{"formula": "Ba4YbRu3O12", "sg": "Cm", "xc": "DFT (r2SCAN)", "formation energy per atom [eV atom⁻¹]": -2.35}
{"formula": "NbPt4Zn3", "sg": "P4/mmm", "xc": "DFT (r2SCAN)", "ε_1 at 633 nm": -5.8, "optical dielectric constant (imaginary part, 633 nm)": 22}
{"formula": "monoclinic BaSrCa2Se4", "sg": "P2/m, #10", "xc": "r2SCAN+rVV10", "valence-band separation E_v1 − E_v2 [eV]": 0.01}
{"formula": "tetragonal YNi2P2", "sg": "I4/mmm, #139", "xc": "DFT (r2SCAN)", "average net Bader charge per Y atom [e]": 1.73, "average net Bader charge per Ni atom [e]": -0.06, "average net Bader charge per P atom [e]": -0.81}